{"compound": "Sr2SnO4", "space_group": "Cmce", "system": "biaxially strained by -3% in the (100) plane", "method": "HSE06", "lowest zone-center optical phonon frequency (negative if imaginary) [cm⁻¹]": -50.70}
{"compound": "Ca2MnO3", "space_group": "Immm", "method": "HSE06", "atomic volume [Å³ per atom]": 13}
{"compound": "Cd3Mn2SeTe4", "space_group": "I-4m2", "system": "same cell size and shape as Cd3Zn2SeTe4", "method": "GGA-PBEsol", "calculated energy gap [eV]": 0.0}
{"compound": "TlPbTeI", "space_group": "R3m", "method": "PET-OMAD-S (machine-learned potential)", "remark": "without LO-TO splitting", "top zone-centre optical mode [cm⁻¹]": 110}